According to LAK on r²SCAN geometries, an O atom (bonded to 3 In; to 4 In without the defect; 3.54 Å from the defect) at interstitial H (charge +1; as a hydroxyl; nearest metals In at 2.8 Å, Zn at 2.9 Å, In at 3.0 Å, Zn at 3.0 Å and In at 3.1 Å) in low-density non-crystalline InGaZnO₄ (mass density 5.24 g/cm³) (remark: such values missed their lab check; a learned potential made the glass; includes a lasting rearrangement of the glass) has a ¹⁷O NMR quadrupolar coupling parameter C_Q of 4.17 MHz.